Ta2Pt4Ni3, (001) film, about 8 Å thick (on the ordered crystal's own axes) | v2-sregTM | DOS within ~0.2 eV of E_F 0.964 states/eV per atom
AuCoS₂ in P6₃/mmc | r2SCAN meta-GGA | volume 17 Å³ per atom
ordered La₃Sn₀.₅Ge₀.₅ in P4/mmm | r2SCAN meta-GGA | DOS within ~0.4 eV of E_F 1.131 states/eV per atom
Sc₂ZrS₃ in P6₃/mmc, neutral S vacancy (V(S)) (next to 3 Sc and 3 Zr), cell size N_atoms = 36 | OFR2 | DOS within ~0.4 eV of E_F 0.511 states/eV per atom
Mg₄RhCu(100) in I422, 6.3 Å slab | r2SCAN meta-GGA | average nearest-neighbor distance 2.598 angstrom | slab thickness between the outermost nuclei 5.173 angstrom | minimum nearest-neighbour distance 2.577 angstrom
NbMo₂CrN₄ in P3m1, B at the N position (B(N)) (next to 6 Mo), sublattice concentration 1/16 | GGA-PBEsol | DOS within ~0.4 eV of E_F 0.471 states/eV per atom
SrTiF6 in Fm-3m, Bi substituting for Ti, 1 in 4 | PBEsol0 | calculated largest energy gap near the Fermi level 2.879 eV | calculated E_LUMO − E_HOMO 2.265 eV | cell spin magnetic moment 1 μ_B | maximum atom-resolved spin moment 0.256 μ_B
SrPd₂InSi(100) in P4/nmm, 4.3 Å slab | HSE06 hybrid DFT (remark: doubtful: it includes the strain energy of another functional's geometry) | E_surf 0.9 J/m²